DFT results

Calculations on an In atom (bonded to 4 O; 3.57 Å from the defect) at an O vacancy with one H 2.5 Å away (charge -1; as H on metal; the missing O was bonded to 3 In; the metals nearest to the vacant site are In at 1.6 Å, In at 1.9 Å, In at 2.2 Å, Ga at 3.2 Å and In at 3.5 Å) in a-In-Ga-O (cation ratio In:Ga = 1:1) with LAK on r2SCAN geometries (remark: such values missed their lab check, which had only other elements; a learned potential made the glass; metals trap two of the electrons, and in HSE06 such forms are almost never as stable as charge +1; the sign means little, as η is near 1) yield a ¹¹⁵In quadrupole coupling C_Q (eQV_zz/h) of 282 MHz.

Calculations on an In atom (bonded to 6 O at 2.10 to 2.29 Å) in a-In-Ga-O (cation ratio In:Ga = 2:1) (quenched structure 8, no defects) with r2SCAN with semicore states (remark: such values missed their lab check, which had only other elements; a learned potential made the glass) yield a ¹¹⁵In quadrupole coupling C_Q (eQV_zz/h) of 187 MHz.

With HSE06 on r2SCAN geometries, we obtain for an In atom (bonded to 5 O; to 6 O without the defect; 2.90 Å from the defect) at an O vacancy holding one H (charge +1; as H on metal; the missing O was bonded to 4 In; nearest metals In at 2.1 Å, In at 2.1 Å, In at 2.5 Å, In at 2.9 Å and Zn at 3.7 Å) in amorphous In-Ga-Zn oxide (In:Ga:Zn = 10:1:1) (remark: such values missed their lab check, which had only other elements; a learned potential made the glass; the sign means little, as η is near 1) a ¹¹⁵In quadrupole coupling C_Q (eQV_zz/h) of -160 MHz.

With r2SCAN with semicore states, we obtain for an In atom (bonded to 6 O at 2.10 to 2.28 Å) in amorphous In-Ga-Zn-O (In:Ga:Zn = 4:1:1) (quenched structure 5, no defects) (remark: such values missed their lab check, which had only other elements; a learned potential made the glass) a ¹¹⁵In quadrupole coupling C_Q (eQV_zz/h) of -221 MHz.

With r²SCAN, we obtain for an In atom (neighbours O at 2.18, 2.20, 2.22, 2.26 and 2.32 Å; H at 1.78 Å; nearest metal In at 3.08 Å; 1.78 Å from the defect) at interstitial H (charge -1; as H on metal; nearest metals In at 1.8 Å, In at 2.3 Å, In at 2.5 Å, In at 3.1 Å and In at 3.1 Å) in a-In-Zn-O (cation ratio In:Zn = 5:1) (remark: such values missed their lab check, which had only other elements; a learned potential made the glass; usually not the lowest form at this charge; includes a lasting rearrangement of the glass) a ¹¹⁵In quadrupole coupling C_Q (eQV_zz/h) of -266 MHz and an asymmetry parameter of the nuclear quadrupole interaction of 0.71.

Calculations on an In atom (bonded to 5 O; 3.78 Å from the defect) at interstitial H (charge -1; as H on metal; nearest metals Zn at 1.6 Å, Zn at 1.7 Å, In at 2.9 Å, In at 3.3 Å and Zn at 3.6 Å) in amorphous In-Zn oxide (In:Zn = 2:1) with r²SCAN (remark: such values missed their lab check, which had only other elements; a learned potential made the glass; usually not the lowest form at this charge; includes a lasting rearrangement of the glass) yield a ¹¹⁵In quadrupole coupling C_Q (eQV_zz/h) of 153 MHz and an asymmetry parameter of the nuclear quadrupole interaction of 0.34.

With r2SCAN with semicore states, we obtain for an In atom (bonded to 6 O at 2.12 to 2.31 Å) in amorphous In-Ga-Zn oxide (In:Ga:Zn = 1:4:1) (defect-free, quenched sample 6) (remark: such values missed their lab check, which had only other elements; a learned potential made the glass) a ¹¹⁵In quadrupole coupling C_Q (eQV_zz/h) of -152 MHz.

With LAK on r2SCAN geometries, we obtain for an In atom (bonded to 5 O; 3.79 Å from the defect) at an O vacancy holding one H (charge -1; as H on metal; the missing O was bonded to 4 In; nearest metals In at 1.7 Å, In at 1.8 Å, In at 2.2 Å, In at 2.4 Å and Zn at 3.2 Å) in amorphous In-Ga-Zn-O (In:Ga:Zn = 5:1:3) (remark: such values missed their lab check, which had only other elements; a learned potential made the glass; it may ionize in a larger cell; metals trap two of the electrons, and in HSE06 such forms are almost never as stable as charge +1) a ¹¹⁵In quadrupole coupling C_Q (eQV_zz/h) of 114 MHz.

With HSE06 on r2SCAN geometries, we obtain for an In atom (bonded to 5 O; 3.35 Å from the defect) at interstitial H (charge -1; as H on metal; nearest metals Zn at 1.6 Å, Zn at 1.8 Å, Zn at 2.6 Å, Ga at 2.9 Å and Ga at 3.4 Å) in amorphous In-Ga-Zn-O (In:Ga:Zn = 1:3:6) (remark: such values missed their lab check, which had only other elements; a learned potential made the glass; usually not the lowest form at this charge; includes a lasting rearrangement of the glass) a ¹¹⁵In quadrupole coupling C_Q (eQV_zz/h) of 349 MHz.

With LAK on r2SCAN geometries, we obtain for an In atom (bonded to 5 O; 2.90 Å from the defect) at interstitial H (charge -1; as H on metal; nearest metals In at 1.9 Å, In at 2.0 Å, In at 2.9 Å, In at 3.3 Å and In at 3.4 Å) in amorphous In2O3 (remark: such values missed their lab check, which had only other elements; a learned potential made the glass; the structure isn't a minimum in HSE06; usually not the lowest form at this charge) a ¹¹⁵In quadrupole coupling C_Q (eQV_zz/h) of 263 MHz.

Calculations on an In atom (bonded to 6 O; 3.60 Å from the defect) at an O vacancy (charge +2; the missing O was bonded to 2 In, 1 Ga and 1 Zn; nearest metals In at 2.1 Å, Ga at 2.2 Å, In at 2.3 Å, Zn at 2.6 Å and In at 3.2 Å) in amorphous In-Ga-Zn-O (In:Ga:Zn = 2:3:1) with HSE06 on r2SCAN geometries (remark: such values missed their lab check, which had only other elements; a learned potential made the glass) yield a ¹¹⁵In quadrupole coupling C_Q (eQV_zz/h) of -129 MHz.

Calculations on an In atom (bonded to 6 O; 3.97 Å from the defect) at an O vacancy holding one H (charge +1; as H on metal; the missing O was bonded to 1 In, 2 Ga and 1 Zn; nearest metals Ga at 1.8 Å, Zn at 1.8 Å, In at 2.2 Å, Ga at 2.9 Å and In at 3.7 Å) in amorphous In-Ga-Zn-O (In:Ga:Zn = 2:1:1) with LAK on r2SCAN geometries (remark: such values missed their lab check, which had only other elements; a learned potential made the glass) yield a ¹¹⁵In quadrupole coupling C_Q (eQV_zz/h) of 137 MHz.

Calculations on an In atom (with a share of the trapped electrons; neighbours O at 2.16, 2.25, 2.28 and 2.31 Å; nearest metal Zn at 3.08 Å; 3.91 Å from the defect) at interstitial H (charge -1; as a hydroxyl; nearest metals In at 2.6 Å, In at 2.7 Å, Ga at 2.7 Å, In at 2.8 Å and In at 3.0 Å) in amorphous In-Ga-Zn-O (In:Ga:Zn = 2:1:2) with r²SCAN (remark: such values missed their lab check, which had only other elements; a learned potential made the glass; it may ionize in a larger cell; metals trap two of the electrons, and in HSE06 such forms are almost never as stable as charge +1; includes a lasting rearrangement of the glass) yield a ¹¹⁵In quadrupole coupling C_Q (eQV_zz/h) of 206 MHz and an asymmetry parameter of the nuclear quadrupole interaction of 0.49.

Calculations on an In atom (bonded to 6 O; 3.75 Å from the defect) at an O vacancy holding two H (charge 0; as two H on metals; the missing O was bonded to 2 In and 1 Ga; nearest metals In at 1.8 Å, Ga at 2.0 Å, In at 2.9 Å, Zn at 3.1 Å and In at 3.3 Å) in amorphous In-Ga-Zn-O (In:Ga:Zn = 3:1:1) with HSE06 on r2SCAN geometries (remark: such values missed their lab check, which had only other elements; a learned potential made the glass; includes a lasting rearrangement of the glass) yield a ¹¹⁵In quadrupole coupling C_Q (eQV_zz/h) of 143 MHz.

Calculations on an In atom (bonded to 6 O; 3.59 Å from the defect) at an O vacancy (charge 0; the missing O was bonded to 4 Zn; nearest metals Zn at 1.6 Å, Zn at 1.7 Å, Zn at 1.8 Å, Zn at 2.5 Å and In at 3.0 Å) in a-In-Zn-O (cation ratio In:Zn = 1:5) with LAK on r2SCAN geometries (remark: such values missed their lab check, which had only other elements; a learned potential made the glass; it may ionize in a larger cell) yield a ¹¹⁵In quadrupole coupling C_Q (eQV_zz/h) of -105 MHz.

Calculations on an In atom (neighbours O at 2.06, 2.15, 2.18 and 2.32 Å; H at 1.81 Å; nearest metal Zn at 3.10 Å; 1.81 Å from the defect) at an O vacancy with one H 2.5 Å away (charge -1; as H on metal; the missing O was bonded to 3 In; the metals nearest to the vacant site are In at 1.9 Å, In at 2.2 Å, In at 2.4 Å, In at 2.5 Å and Ga at 3.6 Å) in amorphous In-Ga-Zn oxide (In:Ga:Zn = 5:1:6) with HSE06 on r2SCAN geometries (remark: such values missed their lab check, which had only other elements; a learned potential made the glass; it may ionize in a larger cell; metals trap two of the electrons, and in HSE06 such forms are almost never as stable as charge +1; includes a lasting rearrangement of the glass) yield a ¹¹⁵In quadrupole coupling C_Q (eQV_zz/h) of -199 MHz and an asymmetry parameter of the nuclear quadrupole interaction of 0.86.

With r²SCAN, we obtain for an In atom (bonded to 6 O; to 5 O without the defect; 2.96 Å from the defect) at interstitial H (charge -1; as a hydroxyl; nearest metals In at 2.5 Å, In at 2.5 Å, Ga at 2.5 Å, Ga at 2.6 Å and In at 2.6 Å) in a-In-Ga-O (cation ratio In:Ga = 1:2) (remark: such values missed their lab check, which had only other elements; a learned potential made the glass; metals trap two of the electrons, and in HSE06 such forms are almost never as stable as charge +1) a ¹¹⁵In quadrupole coupling C_Q (eQV_zz/h) of -227 MHz and an asymmetry parameter of the nuclear quadrupole interaction of 0.83.

With r2SCAN with semicore states, we obtain for an In atom (bonded to 6 O at 2.11 to 2.29 Å) (the lower in coupling of 2 such) in amorphous In-Ga oxide (In:Ga = 3:1) (defect-free, quenched sample 5) (remark: such values missed their lab check, which had only other elements; a learned potential made the glass) a ¹¹⁵In quadrupole coupling C_Q (eQV_zz/h) of 119 MHz.

Calculations on an In atom (bonded to 5 O at 2.04 to 2.28 Å) in a-In-Ga-O (cation ratio In:Ga = 1:5) (quenched structure 3, no defects) with r2SCAN with semicore states (remark: such values missed their lab check, which had only other elements; a learned potential made the glass; the sign means little, as η is near 1) yield a ¹¹⁵In quadrupole coupling C_Q (eQV_zz/h) of 286 MHz.

With r2SCAN with semicore states, we obtain for an In atom (bonded to 5 O at 2.09 to 2.38 Å) in a-In-Zn-O (cation ratio In:Zn = 1:1) (quenched structure 7, no defects) (remark: such values missed their lab check, which had only other elements; a learned potential made the glass) a ¹¹⁵In quadrupole coupling C_Q (eQV_zz/h) of -222 MHz.

With LAK on r2SCAN geometries, we obtain for an In atom (bonded to 4 O and 1 H; to 5 O without the defect; 1.35 Å from the defect) at an O vacancy with one H 2.1 Å away (charge -1; as H on metal; the missing O was bonded to 2 In, 1 Ga and 1 Zn; the metals nearest to the vacant site are In at 1.3 Å, In at 2.1 Å, Ga at 2.3 Å, Zn at 2.7 Å and Ga at 3.4 Å) in amorphous InGaZnO$_{4}$ quenched at 3 K/ps (remark: such values missed their lab check, which had only other elements; a learned potential made the glass; metals trap two of the electrons, and in HSE06 such forms are almost never as stable as charge +1) a ¹¹⁵In quadrupole coupling C_Q (eQV_zz/h) of 266 MHz.

Calculations on an In atom (bonded to 5 O and 1 H; to 6 O without the defect; 1.97 Å from the defect) at an O vacancy holding one H (charge +1; as H on metal; the missing O was bonded to 2 In and 1 Ga; nearest metals In at 1.9 Å, In at 2.1 Å, Ga at 2.7 Å, Ga at 3.1 Å and Ga at 3.4 Å) in amorphous In-Ga-Zn-O (In:Ga:Zn = 3:2:1) with HSE06 on r2SCAN geometries (remark: such values missed their lab check, which had only other elements; a learned potential made the glass) yield a ¹¹⁵In quadrupole coupling C_Q (eQV_zz/h) of 140 MHz.

Calculations on an In atom (neighbours O at 2.08, 2.25, 2.26, 2.27 and 2.29 Å; H at 1.97 Å; nearest metal Zn at 2.91 Å; 1.97 Å from the defect) at an O vacancy holding one H (charge -1; as H on metal; the missing O was bonded to 3 In and 1 Zn; nearest metals In at 2.0 Å, In at 2.1 Å, Zn at 2.4 Å, Zn at 3.2 Å and Zn at 3.2 Å) in amorphous In-Ga-Zn-O (In:Ga:Zn = 2:1:3) with LAK on r2SCAN geometries (remark: such values missed their lab check, which had only other elements; a learned potential made the glass; it may ionize in a larger cell; metals trap two of the electrons, and in HSE06 such forms are almost never as stable as charge +1; includes a lasting rearrangement of the glass) yield a ¹¹⁵In quadrupole coupling C_Q (eQV_zz/h) of -147 MHz and an asymmetry parameter of the nuclear quadrupole interaction of 0.30.

With r²SCAN, we obtain for an In atom (bonded to 6 O; 3.76 Å from the defect) at interstitial H (charge -1; as H on metal; nearest metals Zn at 1.6 Å, Zn at 1.8 Å, Zn at 3.0 Å, Zn at 3.6 Å and Ga at 3.7 Å) in amorphous In-Ga-Zn-O (In:Ga:Zn = 3:1:2) (remark: such values missed their lab check, which had only other elements; a learned potential made the glass; usually not the lowest form at this charge; includes a lasting rearrangement of the glass) a ¹¹⁵In quadrupole coupling C_Q (eQV_zz/h) of -134 MHz and an asymmetry parameter of the nuclear quadrupole interaction of 0.70.